Calculated properties

| compound | symmetry | system | functional | calculated band gap E_g [eV] |
|---|---|---|---|---|
| YPd5Ge2 | Immm, orthorhombic | - | r²SCAN | 0.00 |
| Ba2Ga3Al4Ge | P-4m2 | +4.5% biaxial strain in the (001) plane | HSE | 0.00 |
| In3GaP2Bi2 | Amm2, orthorhombic | in the unit cell of In3GaP2Sb2 | GGA-PBEsol | 0.00 |
| Mn4AgC2As | P-6m2, hexagonal | - | HSE | 0.00 |
| In4AlP4As | R3m, rhombohedral | - | SG4 | 0.53 |
| HfGeN2O | Cc, monoclinic | -1.5% biaxial strain parallel to (001) | ωB97X | 9.29 |
| Zr5Rh4Co | P4/mmm | - | rMS-RPBEl | 0.00 |
| MgTiCl6 | R-3, rhombohedral | - | evGW0@r2SCAN | 4.72 |
| HoY2O4I | P4/mmm, tetragonal | - | HSE | 2.63 |
| Sr2GaO3Br | P4/nmm | at 9 GPa | ωB97X | 9.56 |
| LaCuGe | P-6m2, hexagonal | -0.75% biaxial strain parallel to (0001) | SCAN | 0.00 |
| CdZnO2 | P3m1, trigonal | - | WC | 0.00 |
| SeBr3 | Cm, monoclinic | in the unit cell of TeBr3 | GLLB-SC | 2.77 |
| CaInAlSe4 | I-4 | +2% biaxial strain in the (100) plane | B3PW91 | 3.50 |
| Sr3Bi2Se6 | R-3m, rhombohedral | uniaxial strain ε = +1.2% along [1-100] | HSE06+D3(BJ) | 1.23 |
| K2TlNbO4 | I-42m, tetragonal | - | DD-r2SCANH | 6.16 |